Q: What does HSE06+D3(BJ) give for an In-on-Ge substitution (InGe) (next to 6 Se) in ordered Sn0.5Ge0.5S0.25Se1.75 [P1] (1 out of 4)?
A: The calculated widest gap in the density of states around EF is 0.500 eV and the calculated E_LUMO − E_HOMO is 0.000 eV.

Task: estimate the HSE06 hybrid DFT result for a Sb-on-Ge substitution (SbGe) in HfGeO4 (hafnium germanate) [P-421m] (1 out of 4).
Answer: calculated widest gap in the density of states around EF 2.969 eV and calculated E_LUMO − E_HOMO 0.000 eV